Calculated properties

Compound, Space group, Method, Remark, Result
Sr2Y2O5, No. 58, DFT (r2SCAN), -, ρ_calc 5.25 g cm⁻³; formation energy with respect to competing phases 23 meV per atom; crystal binding energy relative to isolated atoms 6.35 eV/atom
Pb2F3, P-3, r2SCAN+rVV10, -, net magnetization 0.00 Bohr magnetons per atom
Ba2HfReN5, Imma, DFT (r2SCAN), -, ΔE_f -1.00 eV/atom
In6O8(O2), P21/c, DFT (r2SCAN), -, atomic volume 12.5 Å^3/atom
Th2HfTaSb2, P-4m2, DFT (r2SCAN), -, ΔE_f -0.56 eV/atom
NaLaRu4As4, P4mm, DFT (r2SCAN), -, atomic volume 18.0 Å^3/atom
ScNi2Al, No. 62, DFT (r2SCAN), -, atomic volume 14.5 Å^3/atom
CuFeCrO3, No. 147, r2SCAN+U, -, ρ_calc 5.88 g cm⁻³; formation energy with respect to competing phases 91 meV per atom; electronic DOS g(E_F) 0.09 per eV per atom
Ba2ZrPoO6, No. 225, hybrid DFT (HSE06), -, theoretical E_gap 3.99 eV
CaBeMn3O8, No. 166, hybrid DFT (HSE06), -, Young's modulus E from the HSE06 hybrid functional 205 GPa; elastic shear modulus μ at the HSE06 level 82 GPa; bulk modulus calculated with the HSE06 hybrid functional 137 GPa; specific Young's modulus 47.7 GPa cm³/g
Y2Fe14Co3 (10-11) surface, No. 166, DFT (r2SCAN), -, work function 3.84 eV
Ni2Al2Si, P3m1, DFT (r2SCAN), -, net magnetization 0.00 Bohr magnetons per atom
VCoAs, Pnma, DFT (r2SCAN), -, net magnetization 0.00 Bohr magnetons per atom
MgAu2GeS4, No. 112, DFT (r2SCAN), -, net magnetization 0.00 Bohr magnetons per atom
InAl(BO3)2, R-3, DFT (r2SCAN), -, bulk modulus B 199 GPa
Co2HfSnO6, No. 7, r2SCAN+U+rVV10, -, maximum local moment m_max 2.57 μB; saturation magnetization 0.00 T; energy advantage of parallel spin alignment over the best alternative arrangement -9 meV per magnetic atom
Al5N6, Imm2, DFT (r2SCAN), -, atomic volume 11.7 Å^3/atom
NiFeHfO5, No. 7, r2SCAN+U, -, theoretical E_gap 0.31 eV
ScRu3Au, No. 14, "the learned potential PET-MAD, at its own relaxed structure and not DFT's", -, "volume V after geometry optimisation with a machine-learned force field 15.73 Å^3/atom; formation energy from a machine learning potential at its own optimized geometries -0.327 eV/atom; ML-potential decomposition energy (negative if stable, all structures relaxed with the same potential) 70 meV per atom"
LiCd2AlTe4 (102) surface, No. 82, DFT (r2SCAN), may be polar, surface energy 0.42 J m⁻²
K14AgBiO4(PO4)4 (10-1) surface, No. 1, DFT (r2SCAN), -, surface energy 0.35 J m⁻²
Ba2MnAlN3, No. 2, DFT (r2SCAN), -, net magnetization 0.71 Bohr magnetons per atom
NbC6, R-3m, DFT (r2SCAN), the magnetic order is undecided, maximum local moment m_max 0.75 μB; saturation magnetization 0.22 T; magnitude of the spin polarization at the Fermi level 37 %; energy advantage of parallel spin alignment over the best alternative arrangement 0.0 meV per magnetic atom
TbFeSi, No. 62, DFT (r2SCAN), -, ρ_calc 7.45 g cm⁻³; formation energy with respect to competing phases 81 meV per atom; electronic DOS g(E_F) 0.36 per eV per atom